Calculated properties

* MoCs2O2S2 [C2/c], (001) slab, 4.4 Å slab: HSE computed smallest direct gap 3.647 eV
* Sr2GeNAs [P2_1/m], (010) slab, 5.9 Å slab: HSE computed smallest direct gap 0.890 eV
* TiLu2MgO6 [R-3], (11-20) slab, 5.4 Å slab: HISS computed smallest direct gap 5.790 eV
* CdHgSSe [P3m1], (11-20) surface, 6.3 Å film: LDA computed smallest direct gap 1.487 eV
* InFrO2 [I-42d], (110) slab, 6.7 Å slab: HSE computed smallest direct gap 2.683 eV
* Zn3SSeTe [Imm2], (100) slab, 6.0 Å slab: HSEsol computed smallest direct gap 2.360 eV
* ordered Ga0.2Al0.8P0.2As0.8 [Cm], (010) slab, 8.0 Å slab: HISS computed smallest direct gap 2.184 eV
* ordered In0.25Ga0.75Se [P2/m], two-dimensional crystal, 2 ML: rVV10 computed smallest direct gap 1.008 eV